Relaxed structures from a DFT study of Si on Sb's site at the Sb core of the 30° Shockley partial in GaSb (F-43m)

They can include metastable forms and reference structures, such as a clean host or a free molecule. Learned potentials proposed many of the starting structures, and made any amorphous part.

The defect in the dipole's cell (Ga288Sb287Si, charge -1), relaxed in r2SCAN:
576
Lattice="23.1983 -21.2788 1.0439 21.9976 21.2788 -0.9209 0 0 17.3492" pbc="T T T"
Sb 13.515 10.176 -0.388
Ga 31.076 11.076 -0.313
Sb 18.6 6.632 -0.197
Sb 26.128 6.625 -0.164
Ga 21.11 7.509 -0.162
Ga 28.623 7.508 -0.222
Sb 21.085 10.165 -0.176
Sb 28.594 10.16 -0.226
Ga 23.592 11.047 -0.171
Ga 16.04 11.051 -0.249
Sb 16.071 13.716 -0.219
Ga 26.096 14.591 -0.163
Sb 23.704 3.083 -0.077
Ga 18.66 3.978 -0.124
Ga 26.197 3.972 -0.105
Sb 23.596 13.703 -0.133
Ga 18.594 14.595 -0.144
Sb 26.128 17.244 -0.086
Sb 18.662 17.253 -0.056
Ga 21.186 18.152 -0.028
Ga 16.434 0.439 0.074
Ga 23.822 0.43 0.053
Sb 13.992 -0.478 0.199
Ga 14.023 -3.136 0.303
Ga 29.063 -3.095 0.264
Sb 31.692 -7.502 0.433
Sb 34.227 -3.876 0.433
Ga 11.61 -6.798 0.509
Ga 34.21 -6.562 0.535
Sb 11.616 -4.19 0.545
Sb 9.084 -7.573 0.642
Ga 6.614 -3.123 0.776
Ga 36.775 -3.035 0.929
Sb 6.679 -0.456 0.959
Ga 4.245 0.47 1.054
Sb 44.604 -0.459 1.18
Ga 42.128 0.445 1.245
Sb 4.58 3.115 1.307
Sb 36.936 -0.389 1.405
Ga 7.143 3.967 1.392
Sb 7.186 6.635 1.483
Ga 37.318 4.058 1.621
Sb 37.355 6.696 1.657
Ga 9.719 7.497 1.693
Sb 12.335 2.985 1.83
Sb 34.832 3.222 1.825
Ga 32.361 7.569 1.798
Sb 32.342 10.208 1.826
Ga 12.255 11.097 1.753
Ga 14.83 3.945 1.946
Sb 14.799 6.614 1.862
Sb 29.887 6.637 1.936
Sb 17.307 10.168 1.934
Si 10.365 -0.691 1.966
Ga 29.946 3.982 2.004
Sb 22.372 6.625 2.015
Ga 17.316 7.505 1.956
Ga 24.874 7.508 2.006
Sb 24.846 10.162 1.994
Ga 19.823 11.049 1.989
Ga 27.345 11.049 1.95
Sb 19.841 13.708 2.028
Sb 27.346 13.701 1.983
Ga 22.352 14.595 2.046
Sb 32.519 -0.434 2.131
Sb 19.936 3.089 2.068
Sb 27.461 3.089 2.066
Ga 22.437 3.97 2.078
Sb 22.407 17.252 2.134
Ga 24.916 18.149 2.111
Sb 25.128 -0.455 2.212
Ga 20.088 0.439 2.247
Ga 27.619 0.435 2.168
Ga 22.772 -17.269 2.348
Sb 17.603 -0.452 2.296
Ga 12.51 0.327 2.257
Sb 20.267 -18.168 2.381
Sb 22.837 -14.613 2.429
Ga 25.349 -13.729 2.442
Ga 22.829 -6.642 2.441
Sb 22.767 -3.988 2.372
Ga 17.742 -3.105 2.399
Ga 25.269 -3.107 2.375
Ga 17.85 -13.707 2.494
Sb 17.853 -11.058 2.521
Sb 25.371 -11.07 2.473
Ga 20.352 -10.177 2.473
Ga 27.886 -10.19 2.52
Sb 20.327 -7.524 2.457
Sb 27.877 -7.529 2.494
Ga 15.31 -6.652 2.538
Sb 15.261 -4.001 2.485
Sb 30.352 -3.978 2.477
Ga 32.862 -3.052 2.529
Ga 30.392 -6.639 2.575
Ga 10.334 -3.037 2.58
Sb 32.942 -11.099 2.685
Ga 12.849 -10.212 2.662
Sb 12.832 -7.572 2.696
Sb 35.477 -7.501 2.739
Ga 34.81 0.709 2.66
Ga 7.839 -6.68 2.823
Sb 7.885 -4.041 2.877
Ga 8.352 0.353 2.923
Ga 38.011 -6.653 2.982
Sb 38.067 -3.991 3.07
Ga 40.617 -3.127 3.166
Sb 3.059 -0.462 3.218
Ga 0.588 0.452 3.285
Sb 40.892 -0.471 3.399
Ga 38.426 0.395 3.502
Sb 8.451 3.009 3.527
Sb 38.541 3.087 3.733
Ga 36.112 7.564 3.847
Ga 10.988 3.88 3.905
Sb 10.998 6.571 3.892
Sb 13.518 10.178 3.95
Ga 33.626 4.174 3.985
Sb 33.589 6.781 3.979
Ga 13.513 7.497 4.002
Ga 31.094 11.065 4.019
Sb 18.593 6.625 4.141
Ga 28.634 7.522 4.111
Sb 28.6 10.172 4.108
Ga 16.038 11.06 4.09
Sb 16.061 13.727 4.123
Sb 16.138 3.082 4.157
Sb 31.208 3.094 4.157
Ga 18.652 3.967 4.214
Ga 26.2 3.971 4.229
Sb 26.14 6.626 4.17
Ga 21.104 7.506 4.175
Sb 21.086 10.164 4.159
Ga 23.594 11.051 4.165
Sb 23.609 13.709 4.2
Ga 18.586 14.597 4.2
Ga 26.115 14.601 4.168
Sb 26.174 17.259 4.244
Ga 31.275 0.412 4.31
Sb 23.709 3.086 4.256
Sb 18.643 17.255 4.296
Ga 21.164 18.151 4.316
Sb 21.389 -0.452 4.4
Sb 28.804 -0.454 4.392
Ga 16.255 0.435 4.422
Ga 23.874 0.435 4.374
Sb 24.006 -18.163 4.51
Ga 26.532 -17.269 4.525
Ga 21.504 -3.104 4.531
Sb 13.752 -0.476 4.511
Ga 19.025 -17.272 4.569
Sb 19.085 -14.614 4.643
Sb 26.6 -14.61 4.614
Ga 21.586 -13.726 4.607
Sb 21.6 -11.068 4.639
Ga 24.107 -10.185 4.638
Sb 24.088 -7.529 4.62
Ga 26.598 -6.651 4.647
Ga 19.073 -6.644 4.628
Sb 19.014 -3.992 4.563
Sb 26.541 -3.996 4.568
Ga 13.988 -3.118 4.65
Ga 29.048 -3.099 4.609
Ga 29.126 -13.731 4.68
Sb 29.159 -11.065 4.703
Ga 16.605 -10.178 4.701
Sb 16.58 -7.53 4.69
Sb 14.119 -11.082 4.796
Ga 31.684 -10.179 4.826
Sb 31.698 -7.501 4.769
Ga 11.538 -6.613 4.835
Sb 11.489 -3.944 4.811
Sb 34.247 -3.878 4.768
Ga 34.219 -6.564 4.868
Sb 9.073 -7.567 4.973
Ga 6.687 -3.123 5.082
Sb 6.977 -0.461 5.14
Ga 36.818 -3.079 5.245
Ga 34.9 0.702 5.174
Ga 4.465 0.443 5.316
Sb 44.516 -0.46 5.551
Ga 42.039 0.447 5.633
Sb 4.61 3.104 5.628
Sb 37.184 -0.46 5.688
Ga 7.16 3.961 5.676
Sb 7.198 6.631 5.799
Ga 37.345 4.063 5.918
Sb 37.364 6.7 5.992
Ga 9.726 7.496 6.02
Sb 34.875 3.201 6.074
Ga 12.256 11.098 6.089
Sb 12.315 3.019 6.179
Sb 14.796 6.615 6.204
Ga 32.353 7.58 6.182
Sb 32.339 10.216 6.184
Ga 14.836 3.945 6.292
Ga 29.936 3.987 6.304
Sb 22.374 6.623 6.349
Sb 29.88 6.642 6.275
Ga 17.316 7.504 6.293
Ga 24.875 7.504 6.337
Sb 17.308 10.167 6.267
Sb 24.842 10.157 6.329
Ga 19.826 11.046 6.325
Ga 27.341 11.037 6.289
Sb 27.33 13.686 6.326
Sb 32.746 -0.376 6.411
Sb 19.94 3.089 6.401
Sb 27.453 3.089 6.406
Ga 22.44 3.969 6.414
Sb 19.848 13.705 6.36
Ga 22.359 14.596 6.377
Ga 24.931 18.158 6.428
Ga 20.107 0.438 6.537
Sb 22.42 17.253 6.458
Sb 17.625 -0.456 6.553
Sb 25.092 -0.458 6.579
Ga 27.57 0.435 6.552
Sb 20.251 -18.166 6.724
Ga 22.762 -17.268 6.69
Sb 22.763 -3.99 6.715
Ga 17.747 -3.107 6.72
Ga 25.264 -3.109 6.716
Sb 22.831 -14.611 6.769
Ga 17.857 -13.704 6.827
Ga 25.343 -13.721 6.78
Sb 25.371 -11.062 6.81
Ga 20.353 -10.176 6.814
Sb 20.325 -7.523 6.801
Sb 27.887 -7.518 6.83
Ga 22.826 -6.643 6.783
Sb 15.267 -4.01 6.798
Sb 30.375 -3.956 6.808
Ga 12.574 0.409 6.752
Sb 17.854 -11.055 6.861
Ga 27.889 -10.181 6.859
Sb 12.829 -7.567 6.947
Ga 15.316 -6.66 6.861
Ga 30.406 -6.622 6.909
Ga 32.89 -3.013 6.851
Sb 32.944 -11.101 7.021
Ga 12.847 -10.208 6.958
Sb 35.472 -7.5 7.081
Ga 10.319 -3.258 7.122
Ga 7.823 -6.713 7.166
Sb 7.823 -4.075 7.247
Ga 38.003 -6.649 7.333
Sb 38.047 -3.984 7.438
Ga 40.592 -3.115 7.518
Sb 3.131 -0.451 7.462
Ga 7.94 0.464 7.467
Ga 0.651 0.452 7.555
Sb 10.296 -0.669 7.75
Sb 40.771 -0.451 7.796
Ga 38.284 0.485 7.942
Sb 8.398 3.078 7.883
Sb 38.512 3.144 8.085
Sb 10.985 6.576 8.234
Ga 36.108 7.573 8.18
Ga 10.979 3.886 8.269
Ga 33.641 4.012 8.296
Sb 33.625 6.669 8.304
Ga 13.508 7.499 8.342
Sb 13.516 10.179 8.286
Sb 28.592 10.157 8.447
Ga 16.042 11.053 8.425
Ga 31.075 11.072 8.36
Sb 16.164 3.084 8.496
Sb 31.174 3.122 8.483
Ga 18.665 3.981 8.549
Sb 18.603 6.635 8.477
Sb 26.128 6.623 8.51
Ga 21.113 7.51 8.512
Ga 28.623 7.506 8.452
Sb 21.086 10.166 8.498
Ga 23.593 11.047 8.503
Sb 16.072 13.718 8.455
Sb 23.596 13.704 8.541
Ga 18.596 14.596 8.53
Ga 26.097 14.59 8.508
Ga 31.403 0.479 8.554
Sb 23.703 3.083 8.596
Ga 26.197 3.971 8.569
Sb 26.127 17.245 8.586
Sb 18.664 17.255 8.618
Ga 21.189 18.153 8.645
Sb 21.328 -0.452 8.748
Sb 28.91 -0.445 8.69
Ga 16.456 0.445 8.737
Ga 23.819 0.429 8.727
Sb 24.019 -18.164 8.836
Ga 26.543 -17.27 8.845
Sb 14.013 -0.482 8.829
Ga 19.022 -17.268 8.915
Sb 26.606 -14.611 8.94
Ga 21.583 -13.725 8.947
Sb 18.996 -3.988 8.902
Sb 26.553 -3.986 8.903
Ga 21.49 -3.104 8.869
Ga 29.063 -3.095 8.939
Sb 19.081 -14.611 8.984
Ga 29.134 -13.744 9.006
Sb 21.604 -11.067 8.977
Sb 29.16 -11.073 9.036
Ga 16.592 -10.181 9.039
Ga 24.11 -10.182 8.977
Sb 16.562 -7.531 9.031
Sb 24.096 -7.525 8.956
Ga 19.057 -6.642 8.967
Ga 26.607 -6.644 8.982
Ga 14.036 -3.144 8.98
Sb 14.092 -11.055 9.131
Sb 31.692 -7.503 9.108
Sb 34.227 -3.876 9.108
Ga 31.683 -10.183 9.161
Ga 11.611 -6.82 9.175
Ga 34.21 -6.563 9.209
Sb 11.625 -4.209 9.18
Sb 9.079 -7.576 9.312
Ga 6.617 -3.131 9.439
Ga 36.775 -3.035 9.603
Sb 6.66 -0.453 9.594
Ga 4.223 0.474 9.714
Sb 44.61 -0.459 9.85
Ga 42.132 0.444 9.918
Sb 4.572 3.117 9.978
Ga 7.13 3.981 10.046
Sb 36.937 -0.389 10.08
Sb 7.183 6.645 10.152
Ga 37.318 4.059 10.296
Sb 37.354 6.698 10.331
Ga 9.72 7.495 10.366
Ga 12.256 11.096 10.428
Sb 12.357 3.04 10.509
Sb 34.832 3.222 10.499
Sb 14.809 6.632 10.537
Ga 32.361 7.569 10.472
Sb 32.341 10.207 10.5
Ga 14.862 3.971 10.625
Sb 29.886 6.637 10.611
Ga 17.326 7.515 10.631
Sb 17.311 10.175 10.609
Ga 27.342 11.039 10.625
Sb 10.368 -0.675 10.674
Sb 19.936 3.089 10.743
Sb 27.46 3.088 10.74
Ga 29.945 3.981 10.679
Sb 22.372 6.623 10.69
Ga 24.873 7.504 10.68
Sb 24.843 10.158 10.668
Ga 19.827 11.053 10.664
Sb 19.842 13.711 10.703
Sb 27.334 13.69 10.658
Ga 22.354 14.596 10.721
Sb 32.52 -0.434 10.806
Ga 27.618 0.434 10.843
Ga 22.438 3.969 10.753
Sb 22.408 17.253 10.808
Ga 24.917 18.15 10.785
Sb 25.125 -0.455 10.886
Ga 12.737 0.432 10.949
Ga 20.086 0.44 10.921
Ga 22.773 -17.27 11.021
Sb 22.767 -3.987 11.046
Ga 25.269 -3.107 11.05
Sb 17.599 -0.45 10.972
Sb 20.268 -18.168 11.055
Sb 22.837 -14.613 11.103
Ga 25.349 -13.729 11.114
Sb 25.371 -11.07 11.147
Ga 20.351 -10.177 11.148
Sb 20.327 -7.524 11.131
Ga 22.828 -6.642 11.115
Ga 17.748 -3.103 11.073
Ga 17.85 -13.707 11.168
Sb 17.852 -11.058 11.195
Ga 27.887 -10.191 11.193
Sb 27.878 -7.53 11.168
Ga 15.312 -6.657 11.213
Ga 30.393 -6.639 11.25
Sb 15.267 -4.004 11.162
Sb 30.352 -3.978 11.152
Ga 32.862 -3.052 11.204
Ga 12.848 -10.211 11.337
Ga 10.343 -3.261 11.294
Ga 34.811 0.709 11.334
Sb 32.942 -11.101 11.36
Sb 12.83 -7.569 11.373
Sb 35.477 -7.501 11.414
Ga 7.829 -6.71 11.5
Sb 7.845 -4.069 11.558
Ga 38.011 -6.653 11.656
Sb 38.067 -3.991 11.745
Ga 8.112 0.447 11.664
Ga 40.618 -3.127 11.84
Sb 3.062 -0.461 11.893
Ga 0.589 0.451 11.958
Sb 40.896 -0.471 12.072
Ga 38.428 0.395 12.176
Sb 8.434 3.064 12.205
Sb 38.541 3.087 12.406
Ga 36.111 7.565 12.521
Ga 11.002 3.874 12.608
Sb 10.994 6.568 12.57
Sb 13.516 10.177 12.626
Ga 33.625 4.174 12.66
Sb 33.589 6.781 12.654
Ga 13.513 7.496 12.681
Ga 31.095 11.061 12.696
Sb 16.143 3.086 12.84
Sb 31.208 3.093 12.832
Sb 18.595 6.627 12.817
Sb 26.14 6.625 12.845
Ga 28.634 7.52 12.786
Sb 21.086 10.164 12.835
Sb 28.599 10.17 12.784
Ga 23.594 11.049 12.841
Ga 16.038 11.06 12.765
Sb 16.06 13.727 12.798
Ga 26.112 14.596 12.847
Sb 23.709 3.086 12.932
Ga 18.657 3.969 12.892
Ga 26.2 3.97 12.904
Ga 21.106 7.507 12.851
Sb 23.606 13.707 12.876
Ga 18.585 14.597 12.875
Sb 26.165 17.254 12.923
Ga 23.872 0.435 13.049
Ga 31.275 0.412 12.984
Sb 18.643 17.255 12.97
Ga 21.164 18.151 12.992
Sb 21.386 -0.451 13.076
Sb 28.804 -0.454 13.066
Ga 16.273 0.439 13.114
Sb 24.004 -18.163 13.184
Ga 19.026 -17.273 13.244
Ga 26.528 -17.267 13.2
Sb 19.015 -3.992 13.239
Sb 26.541 -3.996 13.242
Ga 21.505 -3.104 13.205
Sb 13.768 -0.471 13.248
Sb 19.085 -14.615 13.317
Sb 26.599 -14.609 13.288
Ga 21.586 -13.726 13.281
Sb 21.6 -11.068 13.313
Ga 24.107 -10.186 13.312
Sb 24.088 -7.529 13.294
Ga 26.599 -6.652 13.321
Ga 19.074 -6.644 13.302
Ga 14.002 -3.12 13.325
Ga 29.047 -3.099 13.283
Ga 29.124 -13.73 13.355
Sb 29.158 -11.064 13.378
Ga 16.605 -10.179 13.375
Sb 16.581 -7.531 13.366
Sb 31.698 -7.502 13.444
Sb 34.247 -3.878 13.442
Sb 14.117 -11.08 13.471
Ga 31.684 -10.18 13.501
Ga 11.545 -6.632 13.529
Ga 34.219 -6.565 13.543
Sb 11.513 -3.962 13.555
Sb 9.074 -7.571 13.654
Ga 6.679 -3.144 13.78
Ga 34.9 0.702 13.847
Ga 36.818 -3.079 13.919
Sb 6.934 -0.48 13.89
Ga 4.434 0.445 14.013
Sb 44.519 -0.459 14.227
Ga 42.041 0.447 14.308
Sb 4.601 3.106 14.306
Sb 37.185 -0.46 14.362
Ga 7.144 3.973 14.374
Sb 7.194 6.64 14.479
Ga 37.346 4.063 14.592
Sb 34.875 3.201 14.748
Sb 37.364 6.7 14.666
Ga 9.725 7.496 14.7
Ga 12.255 11.098 14.766
Sb 12.309 3.005 14.875
Sb 14.792 6.61 14.882
Ga 32.353 7.58 14.857
Sb 17.306 10.164 14.943
Sb 32.34 10.216 14.861
Ga 14.831 3.939 14.973
Ga 29.936 3.987 14.978
Sb 22.374 6.623 15.025
Sb 29.88 6.642 14.951
Ga 17.313 7.501 14.969
Ga 24.875 7.504 15.013
Sb 24.842 10.157 15.005
Ga 19.824 11.044 15
Ga 27.341 11.038 14.965
Sb 19.846 13.703 15.035
Sb 27.331 13.687 15.004
Sb 32.747 -0.376 15.085
Sb 19.941 3.089 15.079
Sb 27.454 3.089 15.081
Ga 22.441 3.969 15.09
Ga 22.358 14.594 15.053
Sb 22.417 17.252 15.134
Ga 24.926 18.157 15.111
Sb 17.628 -0.457 15.246
Ga 20.109 0.438 15.218
Ga 27.57 0.435 15.226
Sb 25.092 -0.458 15.253
Sb 20.252 -18.166 15.399
Ga 22.762 -17.268 15.366
Sb 22.831 -14.611 15.444
Sb 22.763 -3.99 15.39
Ga 17.748 -3.109 15.397
Ga 25.264 -3.11 15.391
Ga 17.857 -13.704 15.501
Ga 25.343 -13.721 15.457
Sb 17.854 -11.055 15.536
Sb 25.371 -11.062 15.485
Ga 20.353 -10.176 15.488
Ga 27.89 -10.182 15.536
Sb 20.325 -7.523 15.476
Sb 27.887 -7.519 15.505
Ga 15.318 -6.659 15.537
Ga 22.826 -6.644 15.457
Sb 15.27 -4.009 15.481
Sb 30.375 -3.956 15.483
Ga 32.89 -3.013 15.526
Ga 12.529 0.395 15.49
Ga 12.848 -10.211 15.639
Sb 12.834 -7.571 15.64
Ga 30.406 -6.622 15.583
Sb 32.943 -11.101 15.696
Sb 35.472 -7.5 15.756
Ga 7.825 -6.713 15.847
Ga 10.315 -3.219 15.85
Sb 7.829 -4.076 15.939
Ga 38.002 -6.649 16.008
Sb 38.047 -3.985 16.113
Ga 40.592 -3.115 16.193
Sb 3.123 -0.453 16.16
Ga 0.646 0.452 16.238
Ga 7.958 0.453 16.188
Sb 40.771 -0.451 16.47
Sb 10.289 -0.663 16.601
Ga 38.284 0.484 16.615
Sb 8.392 3.076 16.563
Sb 38.513 3.144 16.759
Sb 10.982 6.574 16.91
Ga 36.109 7.57 16.855
Ga 10.973 3.884 16.964
Ga 33.641 4.011 16.971
Sb 33.625 6.668 16.979
Ga 13.503 7.496 17.019
Ga 31.403 0.479 17.229
Sb 16.16 3.078 17.175
Sb 31.174 3.122 17.158
Sb 21.333 -0.452 17.425
Sb 28.91 -0.445 17.364
Sb 24.018 -18.164 17.513
Ga 26.542 -17.271 17.53
Ga 21.49 -3.104 17.545
Ga 19.022 -17.268 17.59
Sb 26.606 -14.612 17.617
Ga 21.584 -13.725 17.622
Sb 24.096 -7.525 17.631
Ga 19.058 -6.642 17.642
Sb 18.997 -3.988 17.58
Sb 26.553 -3.986 17.577
Sb 19.081 -14.61 17.659
Ga 29.134 -13.744 17.691
Sb 21.604 -11.067 17.652
Sb 29.16 -11.074 17.714
Ga 16.593 -10.181 17.714
Ga 24.11 -10.182 17.652
Sb 16.563 -7.53 17.708
Ga 26.607 -6.644 17.657
Sb 14.094 -11.06 17.808
Ga 31.682 -10.182 17.837
